1. Ba2PdIn7 (P-4m2): r2SCAN volume 29 Å³/atom
2. AlIr$_2$YCa (Imm2): r2SCAN mean Bader basin volume (Ca) 12.9 Å³, mean Bader basin volume (Y) 15.7 Å³, mean Bader basin volume (Ir) 31.3 Å³, mean Bader basin volume (Al) 9.7 Å³
3. LaY3Ti4O12 (Pm): r2SCAN+U net magnetic moment 0.2 μB/atom
4. Ni$_5$YP$_3$ (Cmcm): r2SCAN field gradient Vzz (Y) 0.95 ×10²¹ V/m², field gradient's asymmetry (Y) 0.37
5. Ga$_2$Mo$_5$Ti (P-4m2): r2SCAN nearest neighbours (Ti–Mo) 2.46 Å, nearest neighbours (Mo–Mo) 2.48 Å, nearest neighbours (Mo–Ga) 2.75 Å
6. Zn$_{10}$Cu$_6$Ir (P-31m): r2SCAN nearest neighbours (Cu–Zn) 2.47 Å, nearest neighbours (Zn–Zn) 2.52 Å, nearest neighbours (Ir–Zn) 2.61 Å
7. In2Pa2S5 (Cmce): r2SCAN+rVV10 net magnetic moment 0.2 μB/atom
8. CoAc$_3$O$_6$ (Cmc2$_1$): r2SCAN+U shifted to the HSE06 gap refractive index at 589 nm (along a) 1.98, refractive index at 589 nm (along b) 2.02, refractive index at 589 nm (along c) 2.05
9. Ag$_2$Mg$_4$La (P4$_2$/mnm): r2SCAN elastic constant (C11) 69.1 GPa, elastic constant (C12) 41.2 GPa, elastic constant (C13) 41.2 GPa, elastic constant (C33) 85.6 GPa, elastic constant (C44) 32.3 GPa, elastic constant (C66) 18.5 GPa
10. SmPr$_2$Rb$_3$Se$_6$ (C2/m): r2SCAN+rVV10 formation energy -2.0 eV/atom
11. Al$_3$Cu$_7$Y$_2$ (P2/m): r2SCAN mean Bader basin volume (Y) 15.4 Å³, mean Bader basin volume (Cu) 17.0 Å³, mean Bader basin volume (Al) 11.6 Å³
12. Au$_4$MgSc$_2$Ca (R-3m): r2SCAN elastic constant (C11) 154 GPa, elastic constant (C12) 64.2 GPa, elastic constant (C13) 55.4 GPa, elastic constant (C33) 68.7 GPa, elastic constant (C44) 29.1 GPa, elastic constant (C14) -10.7 GPa